Calculated properties

hydroxylated monoclinic HfO2(-111), with 2.3 terminal OH and 2.3 bridging OH per nm², surface Hf atom (bonded to 6 O, and to I of the adsorbate; 1.8 Å below the adsorbate-free surface's top heavy atom) beside the adsorbed product of the step O-H* + O-HfI3* → (O)2HfI2* + HI (earlier: HfI4 binds at O-H and loses I as HI), coverage 0.76 per nm² by r²SCAN ΔSCF on r²SCAN+rVV10 geometries (remark: its lab check passed, but had no case like this; the product may have lower forms; less sure for a transition metal in a compound) => binding energy offset of the hafnium 4f7/2 photoemission peak from the substrate's own peak 0.05 eV, initial-state contribution to the substrate-referenced hafnium 4f7/2 binding-energy shift 0.10 eV, screening component of the substrate-referenced hafnium 4f7/2 binding-energy shift -0.05 eV